First-principles data

1. rhombohedral AsGa₂In₂Sb₃ (R3m): r2SCAN meta-GGA ρ 5.536 g/cm³, mean distance to the closest neighbouring atom 2.643 Å, cell parameter a 4.407 Å, unit-cell parameter c 43.29 Å, mean Sb-site bond distance (CN = 4) 2.728 Å
2. cubic LiMn₄NaS₈ (F4̄3m), (110)-plane biaxial strain: +1%: DFT (PBEsol) ρ 3.437 g/cm³, mean distance to the closest neighbouring atom 2.337 Å, shortest Na nearest-neighbour distance 2.472 Å, d_max from Na to its first coordination shell 2.485 Å, perpendicular strain ε_⊥ along the (110) normal -1.192 %
3. Ta2AgAl (Pmmm): DFT (PBEsol) ρ 12.39 g/cm³, mean distance to the closest neighbouring atom 2.728 Å, cell parameter a 2.842 Å, lattice parameter b 4.239 Å, unit-cell parameter c 5.528 Å, mean Ag-site bond distance (CN = 12) 2.881 Å
4. rhombohedral ordered GaSe₀.₅S₀.₅ (R3m): PBE+D3(BJ) ρ 4.488 g/cm³, mean distance to the closest neighbouring atom 2.419 Å, cell parameter a 3.696 Å, mean Ga-site bond distance (CN = 4) 2.429 Å
5. tetragonal N₈PbSi₅ (I4̄): DFT (PBEsol) ρ 5.098 g/cm³, mean distance to the closest neighbouring atom 1.760 Å, cell parameter a 6.643 Å, unit-cell parameter c 6.786 Å, mean Pb-site bond distance (CN = 4) 2.053 Å
6. magnesium monoxide (MgO): r2SCAN meta-GGA ρ 3.627 g/cm³, cell parameter a 4.195 Å; vs experimental value: density 3.58 g/cm³ (periclase, 298 K), a = 4.21 Å (rock-salt, 298 K)
7. layered perovskite MoO₄Sr₂: DFT (PBEsol) ρ 5.760 g/cm³, mean distance to the closest neighbouring atom 2.119 Å, cell parameter a 3.879 Å, unit-cell parameter c 12.84 Å, mean Mo-site bond distance (CN = 6) 1.993 Å; vs experimental value: a = 3.92, c = 12.84 Å (K2MgF4 type)
8. Zn2PI (R-3m): DFT (PBEsol) ρ 5.903 g/cm³, mean distance to the closest neighbouring atom 2.615 Å, cell parameter a 3.800 Å, unit-cell parameter c 19.47 Å, mean Zn-site bond distance (CN = 3) 2.473 Å
9. rhombohedral Hg₃Mg₅S₄Se₄ (R3m): DFT (PBE) ρ 4.594 g/cm³, mean distance to the closest neighbouring atom 2.552 Å, cell parameter a 4.207 Å, unit-cell parameter c 82.59 Å, mean Mg-site bond distance (CN = 4) 2.549 Å
10. hexagonal BiNaO₂ (P6₃/mmc): DFT (PBE) ρ 5.625 g/cm³, mean distance to the closest neighbouring atom 2.218 Å, cell parameter a 3.662 Å, unit-cell parameter c 13.42 Å, mean Na-site bond distance (CN = 2) 2.146 Å
11. Ni2H (R-3m): DFT (PBE) ρ 8.260 g/cm³, mean distance to the closest neighbouring atom 1.831 Å, cell parameter a 2.561 Å, unit-cell parameter c 12.57 Å, average distance from the Ni site to its first coordination shell 1.831 Å
12. Zn2SSe (P63mc): DFT (PBEsol) ρ 4.826 g/cm³, mean distance to the closest neighbouring atom 2.353 Å
13. tetragonal I₆NaRb₂Sb (P4/mmm): DFT (PBEsol) ρ 3.999 g/cm³, mean distance to the closest neighbouring atom 3.138 Å, cell parameter a 6.005 Å, unit-cell parameter c 12.40 Å, mean Na-site bond distance (CN = 6) 3.086 Å
14. orthorhombic C₂NbSi (Ima2): DFT (PBE) ρ 4.849 g/cm³, mean distance to the closest neighbouring atom 1.956 Å, cell parameter a 6.503 Å, lattice parameter b 6.684 Å, unit-cell parameter c 9.141 Å
15. cubic ordered AlSb₀.₇₅P₀.₂₅ (P4̄3m): DFT (PBEsol) ρ 3.922 g/cm³, mean distance to the closest neighbouring atom 2.514 Å, cell parameter a 5.977 Å, mean Sb-site bond distance (CN = 4) 2.642 Å
16. layered LiTiO2 (R-3m): DFT (PBEsol) ρ 4.077 g/cm³, mean distance to the closest neighbouring atom 2.054 Å, cell parameter a 2.876 Å, unit-cell parameter c 14.80 Å, mean Ti-site bond distance (CN = 6) 2.038 Å; vs experimental value: LiTiO2 (Fm-3m): density 3.8 g/cm³ (powder, cubic, disordered Li and Ti)
17. cubic Cd₂InPd (F4̄3m): r2SCAN meta-GGA ρ 9.614 g/cm³, cell parameter a 6.755 Å, mean Cd-site bond distance (CN = 8) 2.925 Å
18. rhombohedral FePd₄ (R3̄m): DFT (PBE) ρ 10.80 g/cm³, mean distance to the closest neighbouring atom 2.681 Å, cell parameter a 2.767 Å, unit-cell parameter c 33.51 Å, mean Pd-site bond distance (CN = 12) 2.772 Å
19. hcp Rh (P63/mmc): DFT (PBE) ρ 12.12 g/cm³, mean distance to the closest neighbouring atom 2.699 Å, cell parameter a 2.724 Å, unit-cell parameter c 4.388 Å, mean Rh-site bond distance (CN = 12) 2.712 Å; vs experimental value: Rh (fcc, Fm-3m): density 12.4 g/cm³ (293 K)
20. monoclinic Al₃In₂N₈Sc₃ (Cm): DFT (PBE) ρ 4.322 g/cm³, mean distance to the closest neighbouring atom 1.989 Å, cell parameter a 22.34 Å, lattice parameter b 3.382 Å, unit-cell parameter c 5.872 Å, β angle of the conventional unit cell 105.1 °
21. cubic AgAuMg₂ (Fm3̄m): DFT (PBEsol) ρ 8.448 g/cm³, mean distance to the closest neighbouring atom 2.826 Å, cell parameter a 6.526 Å, mean Mg-site bond distance (CN = 8) 2.826 Å
22. cubic LuMg₃ (Pm3̄m): DFT (PBEsol) ρ 4.305 g/cm³, mean distance to the closest neighbouring atom 3.233 Å, cell parameter a 4.573 Å, mean Lu-site bond distance (CN = 12) 3.233 Å
23. cubic calcium ruthenium trioxide: DFT (PBEsol) ρ 5.425 g/cm³, mean distance to the closest neighbouring atom 2.095 Å, cell parameter a 3.869 Å, mean Ca-site bond distance (CN = 12) 2.736 Å
24. Ni (Fm-3m): DFT-LDA ρ 9.714 g/cm³, mean distance to the closest neighbouring atom 2.421 Å, cell parameter a 3.424 Å, mean Ni-site bond distance (CN = 12) 2.421 Å; vs experimental value: density 8.9 g/cm³ (fcc, 298 K), a = 3.524 Å (fcc)
25. trigonal BiGaGe₂Te₅ (P3m1): rVV10 ρ 6.423 g/cm³, mean distance to the closest neighbouring atom 2.983 Å, cell parameter a 4.303 Å, unit-cell parameter c 17.12 Å, mean Bi-site bond distance (CN = 6) 3.196 Å
26. Ru2NbN3 (P-3m1): DFT (PBE) ρ 9.256 g/cm³, mean distance to the closest neighbouring atom 2.133 Å, cell parameter a 3.230 Å, unit-cell parameter c 6.693 Å, mean Ru-site bond distance (CN = 6) 2.158 Å
27. orthorhombic CGeSnTa (Pmm2): DFT (PBEsol) ρ 8.306 g/cm³, mean distance to the closest neighbouring atom 2.235 Å, cell parameter a 3.238 Å, lattice parameter b 3.721 Å, unit-cell parameter c 6.377 Å, mean Ta-site bond distance (CN = 2) 2.064 Å
28. hexagonal rubidium chloride (RbCl) (P6₃/mmc): DFT (PBEsol) ρ 2.317 g/cm³, mean distance to the closest neighbouring atom 3.205 Å, cell parameter a 5.552 Å, unit-cell parameter c 6.492 Å, mean Rb-site bond distance (CN = 4) 3.216 Å; vs experimental value: RbCl (cubic, Fm-3m): density 2.8 g/cm³ (given as specific gravity)
29. hexagonal BaO₃Re (P6₃mc): DFT (PBEsol) ρ 8.068 g/cm³, mean distance to the closest neighbouring atom 2.156 Å, cell parameter a 5.741 Å, unit-cell parameter c 5.357 Å, mean Ba-site bond distance (CN = 3) 2.745 Å
30. tetragonal MgSeSn₄Te₄ (I4mm): DFT (PBE) ρ 5.854 g/cm³, mean distance to the closest neighbouring atom 3.034 Å, cell parameter a 4.448 Å, unit-cell parameter c 31.21 Å, mean Mg-site bond distance (CN = 6) 3.091 Å
31. cubic ordered AlSb₀.₂₅As₀.₇₅ (P4̄3m): r2SCAN meta-GGA ρ 3.858 g/cm³, mean distance to the closest neighbouring atom 2.499 Å, cell parameter a 5.805 Å, mean Al-site bond distance (CN = 4) 2.515 Å
32. hexagonal molybdenum sulfoselenide (MoSeS) (P6̄m2): PBE+D3(BJ) ρ 6.195 g/cm³, mean distance to the closest neighbouring atom 2.454 Å, cell parameter a 3.211 Å, unit-cell parameter c 24.85 Å, mean Mo-site bond distance (CN = 6) 2.464 Å